Computed values

- amorphous GaZnO_x (Ga/Zn = 1/2), O atom (bonded to 1 Ga and 2 Zn; 3.50 Å from the defect) at interstitial H (charge -1; as H on metal; nearest metals Ga at 1.6 Å, Ga at 2.4 Å, Zn at 3.0 Å, Zn at 3.2 Å and Zn at 3.3 Å): LAK on r2SCAN geometries (remark: such values missed their lab check; a learned potential made the glass; usually not the lowest form at this charge; includes a lasting rearrangement of the glass; the sign means little, as η is near 1) nuclear quadrupole coupling constant C_Q of ¹⁷O -3.99 MHz